Simulation summary

Formula  Space group  Case  Theory  Remark  Result
CoNiPdPt  No. 6  +1% biaxial strain in (001), no Poisson relaxation  PET-OMat-S (machine-learned potential)  -  E_strained − E_unstrained 3.139 meV atom⁻¹; mean in-plane stress σ∥ (positive = tensile) 3.717 GPa
zinc-blende gallium(III) nitride  -  under uniaxial strain of +1.6% in the [001] direction  LDA  -  E_strained − E_unstrained 1.584 meV atom⁻¹; uniaxial stress (tension positive) 2.911 GPa
ordered Hg0.5Zn0.5Cl2  -  2D form, +0.75% in-plane uniaxial strain perpendicular to the shortest lattice vector  PBE  -  E_strained − E_unstrained 0.210 meV atom⁻¹; uniaxial stress (tension positive) 0.081 N/m
CoCu2Ni2  No. 160  (0001) biaxial strain, ε = -0.5%  EAM (force field)  -  E_strained − E_unstrained 0.614 meV atom⁻¹; mean in-plane stress σ∥ (positive = tensile) -1.773 GPa
Al2GaO6Y  No. 155  (0001) biaxial strain, ε = +1%  PBE  -  E_strained − E_unstrained 2.345 meV atom⁻¹; mean in-plane stress σ∥ (positive = tensile) 3.796 GPa
ordered MoS1.75Se0.25  No. 8  +1.5% uniaxial deformation along [010], cell otherwise fixed  r2SCAN+D3(BJ)  -  E_strained − E_unstrained 2.596 meV atom⁻¹; uniaxial stress (tension positive) 3.228 GPa
Ba2SrTi3O9  Amm2  -1.5% biaxial strain in the (001) plane, other dimensions held  SevenNet-l3i5 (machine-learned potential)  -  E_strained − E_unstrained 6.334 meV atom⁻¹; mean in-plane stress σ∥ (positive = tensile) -5.329 GPa
CCoMgNi2  No. 123  shear strain of +4.5% between the [100] and [001] directions  PBE  doubtful: it includes the strain energy of another functional's geometry  E_strained − E_unstrained 5.875 meV atom⁻¹
Nb  Im-3m  +2% biaxial strain in the (001) plane, other dimensions held  SevenNet-l3i5 (machine-learned potential)  -  E_strained − E_unstrained 16.51 meV atom⁻¹; mean in-plane stress σ∥ (positive = tensile) 6.905 GPa
ordered Mg0.25Cd0.5Zn0.25Te  No. 8  (001) biaxial strain, ε = -1%  PET-OMAD-S (machine-learned potential)  -  E_strained − E_unstrained 1.068 meV atom⁻¹; mean in-plane stress σ∥ (positive = tensile) -0.532 GPa
ordered Hf0.25Zr0.75N  No. 123  +2.4% biaxial strain in (001), no Poisson relaxation  PBE  doubtful  E_strained − E_unstrained 24.43 meV atom⁻¹
O6PbSrTi2  No. 123  (001) biaxial strain, ε = +1.5%  PBEsol  -  E_strained − E_unstrained 5.828 meV atom⁻¹; mean in-plane stress σ∥ (positive = tensile) 5.109 GPa
rhombohedral silver bismuth selenide  -  under uniaxial strain of +1.5% in the [0001] direction  MACE-MPA-0 (machine-learned potential)  -  E_strained − E_unstrained 0.743 meV atom⁻¹; uniaxial stress (tension positive) 0.633 GPa
CoGa8Y2  No. 123  under uniaxial strain of +1% in the [001] direction  MACE-MPA-0 (machine-learned potential)  -  E_strained − E_unstrained 0.598 meV atom⁻¹; uniaxial stress (tension positive) 1.039 GPa
Co2NiSi6  No. 139  under uniaxial strain of -2% in the [100] direction  MACE-MPA-0 (machine-learned potential)  -  E_strained − E_unstrained 3.096 meV atom⁻¹; uniaxial stress (tension positive) -3.708 GPa
ordered Ga0.8Al0.2As0.2P0.2Sb0.6  No. 8  under uniaxial strain of +1.5% in the [001] direction  PBE+D4  doubtful: it includes the strain energy of another functional's geometry  E_strained − E_unstrained 4.791 meV atom⁻¹
ordered HfSSe0.5Te0.5  No. 6  -1.5% uniaxial deformation along [010], cell otherwise fixed  PBE+D3(BJ)  -  E_strained − E_unstrained 2.168 meV atom⁻¹; uniaxial stress (tension positive) -1.730 GPa
SiVZr  No. 129  shear strain of +3% between the [001] and [100] directions  PET-OMAD-S (machine-learned potential)  -  E_strained − E_unstrained 3.967 meV atom⁻¹; shear stress σs 2.697 GPa
ZrSiO4  I41/amd  -1.5% biaxial strain in the (001) plane  PET-OMat-S (machine-learned potential)  -  E_strained − E_unstrained 5.630 meV atom⁻¹; mean in-plane stress σ∥ (positive = tensile) -5.529 GPa
Hf2ZrTiO8  I-42m  +1.6% uniaxial strain along [100]  PET-OMAD-S (machine-learned potential)  -  E_strained − E_unstrained 2.481 meV atom⁻¹; uniaxial stress (tension positive) 4.703 GPa
iron sesquioxide (Fe2O3)  No. 167  (0001) biaxial strain, ε = -1.5%  PBEsol  doubtful  E_strained − E_unstrained 4.098 meV atom⁻¹
Ge2Si2Ti3V  No. 6  (010) biaxial strain, ε = +2.4%  SevenNet-0 (machine-learned potential)  -  E_strained − E_unstrained 6.686 meV atom⁻¹; mean in-plane stress σ∥ (positive = tensile) 2.821 GPa
ordered PbHf0.5Zr0.5O3  No. 107  (110) biaxial strain, ε = +1%  r2SCAN  -  E_strained − E_unstrained 2.156 meV atom⁻¹; mean in-plane stress σ∥ (positive = tensile) 2.595 GPa
CGe2OS  No. 9  (001) biaxial strain, ε = +1.5%  MACE-MPA-0 (machine-learned potential)  -  E_strained − E_unstrained 2.190 meV atom⁻¹; mean in-plane stress σ∥ (positive = tensile) 1.246 GPa